Simulation summary

With r2SCAN+rVV10, we obtain for the reaction S-S + HBr → S-Br + H-S of one molecule with one S-S bond in amorphous GeS2 network (at one 2.05 Å bond picked for a low transition state, with the attacked S bonded to 1 S and 1 Ge, and the leaving S to 1 S and 1 Ge at an angle of 101° to the bond, in the product) (remark: a learned potential made the glass) a separation between the attacked S and the departing S of 3.05 angstrom, a separation between the S under attack and the incoming molecule's Br of 2.23 angstrom, a separation between the incoming molecule's Br and the transferred H of 5.06 angstrom and a distance between the leaving S and the transferred H of 1.35 angstrom.